Computed values

Mn2PtS6 (C2/m), (20-1) surface, ending in 3 S over Mn2Pt; r²SCAN+rVV10; local magnetic moment of the topmost Mn atoms: 3.02 μ_B
Sc₂In (No. 194), (101̄0)-oriented surface, top layer half a plane of Sc, then ScIn; DFT-r2SCAN; local magnetic moment of the topmost Sc atoms: 0.21 μ_B
K2MnF4 (I4/mmm), (110) surface, ending in half a plane of F over K2MnF2; r²SCAN+U; local magnetic moment of the topmost Mn atoms: 4.08 μ_B
NaCl-type NpP, (110)-oriented surface, top layer NpP, then NpP; DFT-r2SCAN; local magnetic moment of the topmost Np atoms: 3.67 μ_B
BaCu2O3 (Cmmm), (001) surface, ending in half a plane of Ba over Cu2O3; DFT-r2SCAN; local magnetic moment of the topmost Cu atoms: 0.49 μ_B
GdPd2Si (Pnma), (010) surface, ending in Pd over GdSi; DFT-r2SCAN; local magnetic moment of the topmost Gd atoms: 7.07 μ_B
chalcocyanite (CuSO₄), (011)-oriented surface, top layer half a plane of CuO₂, then O; DFT-r2SCAN; local magnetic moment of the topmost Cu atoms: 0.65 μ_B
α-CoSO₄, (110)-oriented surface, top layer O, then S and 2 O; r²SCAN+U; local magnetic moment of the topmost Co atoms: 2.54 μ_B
Ta4MoFe (P4/mmm), (001) surface, ending in half a plane of Fe over Ta; DFT-r2SCAN; local magnetic moment of the topmost Fe atoms: 2.49 μ_B
CoF₂ (No. 136), (101)-oriented surface, top layer F, then Co; r²SCAN+U; local magnetic moment of the topmost Co atoms: 2.57 μ_B
CaCrP₂O₇ (No. 2), (001)-oriented surface, top layer CaO, then O; r²SCAN+U; local magnetic moment of the topmost Cr atoms: 3.12 μ_B
Pu3Co (Cmcm), (021) surface, ending in Pu over PuCo; DFT-r2SCAN; local magnetic moment of the topmost Pu atoms: 5.51 μ_B; local magnetic moment of the topmost Co atoms: 1.01 μ_B